compound  space group  case  functional  remark  magnetic moment per atom [μB per atom]  expt.
Co4HfV3  Im-3m, cubic  -  PBEsol+SOC  -  0.85  -
WHfMoO6  P312, trigonal  -  PBEsol+SOC  doubtful  0.01  -
Cu2Sb-type MnAlGe  P4/nmm, tetragonal  +1% biaxial strain in the (110) plane  rev-vdW-DF2  -  0.61  unstrained MnAlGe (Cu2Sb type, P4/nmm): saturation moment per atom = 0.567 μB
Ca2ZrMnO6  Fm-3m  on the lattice of Sr2ZrMnO6  DD-PBE0  -  0.30  -
Ir2CoNi  C2/m, monoclinic  -  PBEsol+SOC  -  0.59  -
Sr2AgAuCo2Si4  C222, orthorhombic  -  rev-vdW-DF2  -  0.23  -
Na3CrH6  R-3, rhombohedral  -  revTPSS  -  0.30  -
RbReCl6  R-3, rhombohedral  -  DFT-PBEsol  -  0.25  -
CoNi2Ge3  P4/mmm, tetragonal  -  PBEsol+SOC  -  0.10  -
HfV2O4  Imma, orthorhombic  -  MN12-SX  -  0.00  -
Fe2Zn3  P-3m1  -  MS-PBEl  -  0.95  -
Sc2HfCo3  P4/mmm, tetragonal  -  DFT-PBEsol  -  0.19  -
TaTi4CN4  P3m1  -  PBEsol+SOC  doubtful: the run may have ended in a false, metastable or unconverged electronic or spin state  0.16  -
Fr2Mn2BrCl5  Amm2, orthorhombic  +1.6% uniaxial strain along [100]  r2SCAN+rVV10  not the ground state  1.00  -
Ca2MnTeO6  Fm-3m, cubic  -  DFT-PBEsol  not the ground state  0.49  -
Hf8Co2MgAg  I4/mmm, tetragonal  -  r2SCAN+rVV10  -  0.15  -